Computed values

r2SCAN+rVV10 gives a shorted metal-ferroelectric-metal structure of Pca2_1 Hf0.5Zr0.5O2(111) with Ru(0001) as top and bottom electrodes (6 cation planes thick, ordered alloy, hcp Ru strained to fit the film, abrupt single-domain model, polarization counted from cubic fluorite, with Sn in place of all the outermost cations at its top interface, polarized away from the top interface) (remark: not checked against measurements; the film became distorted at an interface) a mid-film out-of-plane polarization as a fraction of the bulk value of 77 %.

r2SCAN+rVV10 gives a short-circuited Pd(001)/wurtzite Al0.67Sc0.33N(0001)/Pd(001) capacitor (film: 8 cation layers, single domain, alloy ordering: zigzag minority-cation chains, electrodes: FCC Pd strained to film, interfaces: abrupt) (remark: not checked against measurements; the electrode is strained by up to 6.7%; an electrode reconstructed) a mid-film out-of-plane polarization as a fraction of the bulk value of 96 %.

r2SCAN+rVV10 gives a shorted metal-ferroelectric-metal structure of Pca2_1 HfO2(111) with Ru(0001) as top and bottom electrodes (6 cation planes thick, hcp Ru strained to fit the film, abrupt single-domain model, polarization counted from cubic fluorite, with 1/2 F added for each outermost cation at its top interface, polarized away from the top interface) (remark: not checked against measurements) a mid-film out-of-plane polarization as a fraction of the bulk value of 92 %.

r2SCAN+rVV10 predicts that a shorted capacitor of polar (Pca21) Hf0.5Zr0.5O2 (001) between Ta-ended TaN(111) electrodes (8 cation planes thick, ordered alloy, rock-salt TaN strained to fit the film, abrupt single-domain model, polarization counted from cubic fluorite, with 1/2 H added for each outermost cation at its top interface, polarized toward the top interface) (remark: not checked against measurements; an electrode reconstructed) has a mid-film out-of-plane polarization as a fraction of the bulk value of 97 %.

r2SCAN+rVV10 predicts that the Pt(111)/Pca2_1-Hf0.5Zr0.5O2(111)/Pt(111) junction in short circuit (6 cation planes thick, ordered alloy, fcc Pt strained to fit the film, abrupt single-domain model, polarization counted from cubic fluorite, with Al in place of all the outermost cations and 1/2 O removed for each outermost cation at its top interface, polarized away from the top interface) (remark: not checked against measurements; an electrode reconstructed) has a mid-film out-of-plane polarization as a fraction of the bulk value of 94 %.

r2SCAN+rVV10 predicts that a shorted capacitor of polar (Pca21) Hf0.5Zr0.5O2 (001) between Ti-ended TiN(111) electrodes (8 cation planes thick, ordered alloy, rock-salt TiN strained to fit the film, abrupt single-domain model, polarization counted from cubic fluorite, with Nb in place of all the outermost cations and 1/2 O added for each outermost cation at its top interface, polarized toward the top interface) (remark: not checked against measurements) has a mid-film out-of-plane polarization as a fraction of the bulk value of 105 %.

r2SCAN+rVV10 predicts that the Cr(001)/P4mm-PbZr0.5Ti0.5O3(001)/Cr(001) junction in short circuit (16 cation planes thick, ending in (Zr,Ti)O2 below and PbO above, ordered alloy, bcc Cr strained to fit the film, abrupt single-domain model, polarized away from the top interface) (remark: not checked against measurements; carriers spilled into the film in r2SCAN+rVV10, so barriers and fields reflect a pinned band edge, not the interface) has a mid-film out-of-plane polarization as a fraction of the bulk value of 99 %.

r2SCAN+rVV10 predicts that a shorted capacitor of wurtzite ZnO (0001) between Ta-ended TaC(111) electrodes (8 cation planes thick, rock-salt TaC strained to fit the film, single domain) (remark: not checked against measurements; an interface reacted; carriers spilled into the film in r2SCAN+rVV10, so barriers and fields reflect a pinned band edge, not the interface) has a mid-film out-of-plane polarization as a fraction of the bulk value of 103 %.

r2SCAN+rVV10 predicts that a shorted metal-ferroelectric-metal structure of Pca2_1 HfO2(001) with Mo(110) as top and bottom electrodes (8 cation planes thick, bcc Mo strained to fit the film, abrupt single-domain model, polarization counted from cubic fluorite, with 1/2 O removed and 1/2 N added for each outermost cation at its top interface, polarized away from the top interface) (remark: not checked against measurements) has a mid-film out-of-plane polarization as a fraction of the bulk value of 103 %.